Simulation summary

Formula & Space group & Case & Theory & Remark & Result & measured \\
\hline
Ga2Al2AsSb3 & Cm & - & DFT-r2SCAN & - & calculated energy band gap 0.79 eV & - \\
Ru$_{2}$NiGa & P4/mmm & - & WC & - & density of states within about 0.2 eV of the Fermi energy 0.942 states/eV per atom; mean carrier speed at the Fermi energy 3.635 10⁵ m/s & - \\
ordered Ga$_{0.5}$Al$_{0.5}$Sb & P2$_{1}$/m & - & PET-OMAD-S (machine-learned potential) & - & bulk modulus B 46 GPa & - \\
Li$_{2}$TlGaSe$_{4}$ & I$\bar{4}$ & - & r2SCAN+D4 & - & directional harmonic mean hole mass ⟨1/m$_{h}$*⟩⁻¹ 0.568 m₀ & - \\
HfAgPtPd & Pmmm & - & SevenNet-l3i5 (machine-learned potential) & doubtful: it relaxed to a cell whose proportions differ from the given one's by over 8% & average volume per atom 17.0 A^3/atom & - \\
Al4P2AsSb & P3m1 & - & PBEsol+D3 & - & average volume per atom 22.8 A^3/atom & - \\
Pd4Au & C2/m & - & optB88-vdW & - & density of states within about 0.2 eV of the Fermi energy 1.803 states/eV per atom & - \\
Zr$_{2}$Co & I4/mmm & - & WC & - & density of states within about 0.2 eV of the Fermi energy 1.166 states/eV per atom; mean carrier speed at the Fermi energy 2.736 10⁵ m/s; near-E$_{F}$ spin polarization -15.29 %; largest local spin magnetic moment μ$_{spin}$ 0.843 μ_B & - \\
Ru$_{7}$Ir & P$\bar{6}$m2 & - & DFT-PBEsol & - & elastic modulus C$_{33}$ 704.1 GPa; elastic modulus C$_{44}$ 194.3 GPa; Hill-averaged Poisson ratio 0.252; polycrystalline P-wave velocity 6.751 km/s; polycrystalline shear wave velocity 3.885 km/s; Debye temperature derived from elastic moduli 540.7 K & - \\
Sn$_{4}$CdTe$_{5}$ & I4/m & - & DFT-PBEsol & - & average volume per atom 30.2 A^3/atom & - \\
YZr2Ni2 & I4/mmm & on the lattice of YTa2Ni2 & PBEsol+DMFT & - & maximum long-time d-shell magnetic moment in the paramagnetic phase 0.067 μ_B; max. instantaneous d moment 1.042 μ_B; quasiparticle mass renormalisation 1.081 & - \\
PbCd3Se4 & I-42m & - & DFT-PBEsol & - & calculated energy band gap 1.14 eV & - \\
ordered CdS$_{0.75}$Se$_{0.25}$ & I4/mmm & -1% uniaxial deformation along [100] & MACE-MPA-0 (machine-learned potential) & - & strain energy E$_{s}$ 0.588 meV atom⁻¹; uniaxial stress (tension positive) -0.878 GPa & - \\
Cd$_{2}$Pd$_{3}$Si & R$\bar{3}$m & - & DFT-r2SCAN & - & density of states within about 0.4 eV of the Fermi energy 0.270 states/eV per atom; maximum phonon frequency at Γ (simulation cell) 407.6 cm⁻¹ & - \\
Mg2Cd2ZnSe5 & Imm2 & - & DFT-HSE06 & without LO-TO splitting & highest Γ-point phonon frequency 297 cm⁻¹ & - \\
Cu$_{2}$GeTe$_{3}$ & Imm2 & - & DFT-r2SCAN & - & formation energy per atom -0.12 eV atom⁻¹ & Cu2GeTe3 (phase not stated): formation enthalpy -92 kJ/mol (298 K, EMF) \\